[DFT-HSE06] zinc-blende copper monoxide, uniaxial [110] strain of -2.4%: calculated bandgap = 0.00 eV